Calculations on triclinic Sn4Ge10SiC (P1, no. 1) (-2.25% biaxial strain in the (001) plane) with GFN1-xTB (tight binding) yield an energy relative to the unstrained cell of 1.470 meV/atom and a mean in-plane stress, positive in tension of -0.582 GPa. Calculations on HBr phase III (Cmc21) (+1.2% biaxial strain in the (001) plane) with MACE-MPA-0+D3(BJ) (machine-learned potential) (remark: doubtful: it relaxed to a cell whose proportions differ from the given one's by over 8%) yield an energy relative to the unstrained cell of 0.125 meV/atom and a mean in-plane stress, positive in tension of 0.072 GPa.